First-principles data

With r2SCAN ΔSCF on r2SCAN+rVV10 geometries, we obtain for a C atom (in a molecule with no bond to the surface; bonded to H, 2 C and Zr; one of 5 alike) of intact adsorbed ZrCp(NMe2)3 on α-cristobalite SiO2(101) slab with single (Q3) silanols at a coverage of 4.9 nm⁻² (at a coverage of 0.61/nm²) (remark: its lab check passed, but had no case like this; at best metastable, as a reacted form is lower) a C 1s binding energy (referenced to the vacuum level of the adsorbate-free surface, calibrated to one measured line) of 290.26 eV.
With HSE06 (partly with r2SCAN force constants) + T-matrix and Boltzmann transport, we obtain for P on O's site in monoclinic HfO2 (space group P21/c) (threefold O site, charge +1, P relaxed off the site, like an interstitial beside a vacancy, no free-carrier scattering, averaged over directions) (remark: the same calculation in r2SCAN missed its lab check on dopants that give free carriers; the defect's scattering is probably a little low; the host's anharmonic force constants fit less well than usual) a phononic thermal conductivity at room temperature with 1 × 10¹⁷ defects per cubic centimeter of 13.1 W/(m·K), a lattice component of the thermal conductivity at room temperature with 1 × 10¹⁸ defects per cm³ of 13.0 W/(m·K), a 300 K lattice thermal conductivity at a defect density of 1E19 cm-3 of 12.6 W/(m·K), a κ_latt(300 K) at a defect concentration of 1×10²⁰ cm⁻³ of 10.1 W/(m·K) and a kL (300 K, defect conc. 1e21 cm⁻³) of 5.18 W/(m·K).